{"formula": "Sr3Ag3Zn7Ga", "sg": "No. 1", "case": "far configuration", "xc": "HSE06 hybrid DFT", "DOS within ~0.4 eV of E_F [states/eV per atom]": 0.367}
{"formula": "Mg3GaSn4", "sg": "No. 47", "case": "neutral Sn-on-Ga antisite defect, supercell size: 32 atoms", "xc": "DFT (PBEsol)", "DOS within ~0.4 eV of E_F [states/eV per atom]": 0.456}
{"formula": "Ti2SbS", "sg": "No. 160", "case": "As substitutional on Sb, site fraction 1/16", "xc": "HSE06 hybrid DFT", "DOS within ~0.4 eV of E_F [states/eV per atom]": 0.502}
{"formula": "Ag2CuInS4", "sg": "No. 82", "xc": "HSE06 hybrid DFT", "DOS within ~0.4 eV of E_F [states/eV per atom]": 0.544}
{"formula": "Ni2Ge", "sg": "No. 194", "case": "Sc substitutional on Ge, site fraction 1/12", "xc": "HSE06 hybrid DFT", "DOS within ~0.4 eV of E_F [states/eV per atom]": 0.385}
{"formula": "VCo6Ge6", "sg": "No. 191", "xc": "DFT (PBEsol)", "DOS within ~0.4 eV of E_F [states/eV per atom]": 0.849, "spin polarization near E_F [%]": 4.43, "maximum spin magnetic moment on a single atom [Bohr magnetons]": 0.789}
{"formula": "TaWMoP3", "sg": "R3", "case": "V substituting for Ta, 1 in 4", "xc": "HSE06 hybrid DFT", "DOS within ~0.4 eV of E_F [states/eV per atom]": 0.377}
{"formula": "Au4In3Sn3Sb2", "sg": "No. 8", "case": "neutral vacancy on the Sb sublattice (site 2 of 2), supercell size: 36 atoms", "xc": "HSEsol", "DOS within ~0.4 eV of E_F [states/eV per atom]": 0.339}
{"formula": "Zr10Mo10BC14", "sg": "No. 1", "xc": "r2SCAN+D3(BJ)-ATM", "DOS within ~0.4 eV of E_F [states/eV per atom]": 0.433}
{"formula": "Sr2CaTaO6", "sg": "No. 14", "case": "Y substitutional on Ca, site fraction 1/4", "xc": "HSE06 hybrid DFT", "DOS within ~0.4 eV of E_F [states/eV per atom]": 0.623}
{"formula": "In3Al2N3As2", "sg": "No. 8", "case": "neutral Li at an interstitial site, supercell size: 30 atoms", "xc": "HSE06 hybrid DFT", "DOS within ~0.4 eV of E_F [states/eV per atom]": 0.089}
{"formula": "Cu2Ru10Ir15Co9", "sg": "No. 143", "case": "far configuration", "xc": "r2SCAN meta-GGA", "DOS within ~0.4 eV of E_F [states/eV per atom]": 0.977, "spin polarization near E_F [%]": -3.04, "net spin magnetization integrated over the cell [Bohr magnetons]": 17.89, "maximum spin magnetic moment on a single atom [Bohr magnetons]": 1.964, "pair interaction energy (negative = attractive) [eV]": 0.189}